Simulation summary

Formula, Case, Theory, Remark, Reacting Ru-N distance at the transition state [Å], Reacting Ru-C distance at the transition state [Å]
a-Si3N4 slab terminated by NH2 (4.3 nm⁻²) and NH (4.3 nm⁻²), "reaction Ru(dmbd)(CO)3 → Ru(dmbd)(CO)2* + CO (Ru(dmbd)(CO)3 = tricarbonyl(2,3-dimethylbutadiene)ruthenium) at a full inhibitor layer of acetic acid (bound by AcOH + NH2* → C2H3O2* + NH3; 4.3 per nm²), 1.16 nm² cell", r2SCAN+rVV10, a spectator ligand has slipped on or left its metal; one patch of a glass that a learned potential made; the slab has a lower form, 2.35, 2.85